| formula | symmetry | system | functional | result |
|---|---|---|---|---|
| Pd$_{12}$V | Im$\bar{3}$, cubic | - | DFT (r2SCAN) | electronic density of states near the Fermi level (within about 0.4 eV) 1.202 states/eV per atom |
| MnFe2Ni3 | P4/mmm | - | DFT (r2SCAN) | electronic density of states near the Fermi level (within about 0.4 eV) 0.605 states/eV per atom; spin polarization near the Fermi level -32.48 %; maximum atom-resolved spin moment 3.427 μB |
| Ge$_2$Mn$_2$Y | I4/mmm, tetragonal | neutral vacancy on the germanium sublattice, 25 atoms/cell | HISS | electronic density of states near the Fermi level (within about 0.4 eV) 0.271 states/eV per atom; spin polarization near the Fermi level -19.50 %; total spin moment m$_s$ of the cell 42.11 μB; maximum atom-resolved spin moment 4.318 μB |
| AlC$_2$Nb$_4$Sn | P$\bar{6}$m2, hexagonal | silicon atom occupying a carbon lattice site, substituted fraction x = 1/8 | DFT-PBEsol | electronic density of states near the Fermi level (within about 0.4 eV) 0.477 states/eV per atom |
| Ti4WAl2C3 | R3m | - | HSE12s | electronic density of states near the Fermi level (within about 0.4 eV) 0.264 states/eV per atom |
| WFePd6 | P4/mmm | Mn substituting for Fe, 1 in 4 | DFT-PBEsol | electronic density of states near the Fermi level (within about 0.4 eV) 0.823 states/eV per atom; spin polarization near the Fermi level -39.00 %; total spin moment m$_s$ of the cell 17.6 μB; maximum atom-resolved spin moment 4.150 μB |
| ordered Hf$_{0.75}$Ti$_{0.25}$Al$_2$ | R3m, rhombohedral | niobium atom occupying a hafnium lattice site (next to 12 Al, 1 Hf and 3 Ti), substituted fraction x = 1/12 | TM | electronic density of states near the Fermi level (within about 0.4 eV) 0.444 states/eV per atom |
| Nb$_3$Rh | Fm$\bar{3}$m, cubic | neutral vacancy on the rhodium sublattice, 32 atoms/cell | r²SCAN+SOC | electronic density of states near the Fermi level (within about 0.4 eV) 0.656 states/eV per atom |
| Sr2RhCoSi2 | P-4m2 | - | DFT-PBEsol | electronic density of states near the Fermi level (within about 0.4 eV) 0.551 states/eV per atom |
| Be2Ru | P63/mmc | - | DFT (r2SCAN) | electronic density of states near the Fermi level (within about 0.4 eV) 0.608 states/eV per atom |
| Rh3GeBi2 | Cmc21 | - | DFT (LDA) | electronic density of states near the Fermi level (within about 0.4 eV) 0.546 states/eV per atom |
| Ag$_6$MgY | C2/m, monoclinic | neutral vacancy on the silver sublattice (next to 8 Ag, 3 Mg and 1 Y), 32 atoms/cell | DFT (LDA) | electronic density of states near the Fermi level (within about 0.4 eV) 0.407 states/eV per atom |